Simulation summary

PBEsol ΔSCF on r²SCAN geometries gives an added O atom (bonded to 1 Ti at 1.75 Å and 2 Zr at 2.30 to 2.38 Å; 2.5 Å into the monoclinic ZrO2(010) from the electrode's outer plane) at interstitial O (2.5 Å into the monoclinic ZrO2(010) from the electrode's outer plane) in a stack of monoclinic ZrO2(010) between TiN(001) electrodes with 5.5 more O per nm² (remark: atoms' shifts narrowly missed their lab check; one small model of the interface; includes a wider rearrangement of the stack; atoms move off their sites; the shift's zero is unsure by a few tenths of an eV) a core-level O 1s binding-energy shift (relative to the mean line 3 to 5.5 Å from the metal in the monoclinic ZrO2(010) without the defect) of -0.76 eV, an initial-state part of the O 1s shift (relative to the mean line 3 to 5.5 Å from the metal in the monoclinic ZrO2(010) without the defect) of -0.16 eV and a final-state (screening) part of the O 1s shift (relative to the mean line 3 to 5.5 Å from the metal in the monoclinic ZrO2(010) without the defect) of -0.60 eV.